slab model of the orthorhombic Pca21 ZrO<sub>2</sub> (011) surface (free-standing, 5 cation layers), uncapped clean surfaces, c-axis polar by r2SCAN+rVV10 (remark: this method missed its lab check; it may have no barrier to the lower form; only metastable) -> percent change in the distance between cation planes 1 and 2 with respect to the bulk (counting from the positively polarized surface) -22.4 %, percent change in the distance between cation planes 2 and 3 with respect to the bulk (counting from the positively polarized surface) 10.3 %, percent change in the distance between cation planes 3 and 4 with respect to the bulk (counting from the positively polarized surface) 5.0 %, percent change in the distance between cation planes 4 and 5 with respect to the bulk (counting from the positively polarized surface) -13.5 %
amorphous In-Ga-Zn-O (In:Ga:Zn = 1:2:1), O atom (bonded to 1 In, 1 Ga and 1 Zn; 3.19 Å from the defect) at an O vacancy holding one H (charge -1; as H on metal; the missing O was bonded to 2 In and 1 Ga; nearest metals Ga at 1.6 Å, In at 1.9 Å, In at 2.3 Å, In at 3.2 Å and Zn at 3.3 Å) by HSE06 on r2SCAN geometries (remark: such values missed their lab check; a learned potential made the glass; metals trap two of the electrons, and in HSE06 such forms are almost never as stable as charge +1; the sign means little, as η is near 1) -> ¹⁷O quadrupole coupling constant (C_Q) -4.79 MHz
SiOCH, modeled as methylated amorphous SiO<sub>2</sub> with 2.8 Si-CH<sub>3</sub> and 1.4 OH per nm², tricarbonyl(trimethylenemethane)ruthenium adsorbed on a full inhibitor layer of tris(dimethylamino)(methyl)silane (bound by SiMe(NMe2)3 + H* → SiC5H15N2* + C2H7N; 0.7 per nm²), 10 Pa gas pressure, 1.45 nm² cell by transition-state theory on r2SCAN+rVV10 (remark: not checked against measurements; one patch of a glass that a learned potential made; the slab may have a lower form; with estimated vibrations) -> log10 θ<sub>mol</sub>,eq (fractional, non-reactive) at 250 °C -9.1
rhombohedral bismuth telluride (#166), B<sub>Bi</sub> defect, chemical potentials referenced to the elemental phases by r2SCAN+rVV10 with HSE06 band edges (remark: not checked against measurements) -> formation energy with the Fermi level at midgap 2.34 eV, defect charge state q (E<sub>F</sub> at midgap) 0.00 e
TiN(111)/orthorhombic Hf<sub>0.5</sub>Zr<sub>0.5</sub>O<sub>2</sub>/TiN(111) stack with 5.6 additional O atoms per nm², added F atom (bonded to 2 Hf at 2.13 to 2.17 Å and 1 Ti at 2.20 Å; 2.0 Å into the orthorhombic Hf0.5Zr0.5O2 from the electrode's outer plane that the polarization points towards) at F on O's site (2.0 Å into the orthorhombic Hf0.5Zr0.5O2 from the electrode's outer plane that the polarization points towards) in a stack by r2SCAN ΔSCF (remark: atoms' shifts narrowly missed their lab check; one small model of the interface; the oxide has a head-to-head domain wall; the oxide's binding energies are probably too high) -> F 1s binding energy relative to the Fermi level, calibrated to one measured line 686.18 eV
an O vacancy holding one H in amorphous In-Ga-Zn oxide (In:Ga:Zn = 2:1:1), charge -1, with H bonded to In at 1.77 Å, In at 2.30 Å, and 2.49 Å from the nearest O by r²SCAN (remark: a learned potential made the glass; this method's wavenumbers just missed their lab check) -> highest H vibrational frequency in the harmonic approximation 1546 cm-1, H Bader charge -0.42 e
the reaction Al(CH3)F2* → Al(CH3)F* + F* on Mo(110) by harmonic transition-state theory on r2SCAN+rVV10//rev-vdW-DF2 (remark: the same calculation in rev-vdW-DF2 missed its lab check on barriers) -> log10 of the forward rate constant in s⁻¹ at 200 °C 7.1, log10 of the forward rate constant in s⁻¹ at 300 °C 8.2, log10 of the forward rate constant in s⁻¹ at 400 °C 8.9, log10(k<sub>rev</sub>/s⁻¹) at 300 °C, per site at unit coverages 11.7, log₁₀ of the surface reaction probability per collision from the gas phase at 300 °C 0.0
indium gallium oxide (amorphous, 3 In per 1 Ga), O atom (bonded to 3 In and 1 Ga; 2.78 Å from the defect) at an O vacancy (charge +2; the missing O was bonded to 4 In; nearest metals In at 2.0 Å, In at 2.2 Å, In at 2.3 Å, In at 3.0 Å and Ga at 3.2 Å) by r²SCAN (remark: not checked against measurements; a learned potential made the glass; without the cell's charged background, about 0.2 eV higher per unit of positive charge; with the core hole its sign may differ) -> initial-state O 1s core-level binding energy shift relative to the O average in the defect-free film 0.55 eV, initial-state O 1s core-level shift (CLS) from the same atom's binding energy in the pristine structure 0.32 eV
H-saturated Si(110) (one H bonded to each top Si atom) after 3.2 H per nm² has been adsorbed, reaction 1/2 H2(g) → H(surface), 1.25 nm² surface cell by rev-vdW-DF2//r2SCAN+rVV10 (remark: r2SCAN+rVV10 missed its lab check on metals; a rebuilt layer, which a real surface needn't reach) -> average ΔE of reaction over the coverage range from zero to the present coverage 0.10 eV, average reaction energy from 1.6 per nm² to this coverage -0.01 eV
tantalum-doped 2H-WSe<sub>2</sub> (P63/mmc) at a doping level of 6.7×10²⁰ atoms/cm³ (4.17% W-site substitution), bulk layered structure, periodically repeated neutral impurities, r2SCAN+rVV10 lattice of the pure host, spin-orbit coupling not included by HSE06 on r2SCAN+rVV10 geometries (remark: this method missed its lab check) -> rigid-band m*<sub>opt</sub> of the dopant-free host at matched hole concentration 0.778 m0, unscreened ħω_p (undoped host, rigid bands, same hole concentration) 1.09 eV
second transition state in the aqueous cleavage of the Si-Si bond of Si(OH)3-SiH3 (a cluster model of silicon) by OH⁻, 3 further explicit waters, etchant at 1 mol/L, associative path; at this point: Si-Si breaks by ωB97M-V/SMD//B3LYP-D4 -> Si-Si Wiberg bond order (bond to the leaving group) 0.39, IAO net charge q(Si) of the central atom 1.78 e, IAO partial charge of the leaving silicon atom -0.17 e
anatase titanium dioxide, Co<sub>i</sub> migration, path: the lowest for long-range travel, charge +3 by r²SCAN (remark: a rival form or path lies close; not checked against measurements) -> migration volume ΔV<sub>m</sub> = ∂E<sub>m</sub>/∂P 1.4 Å3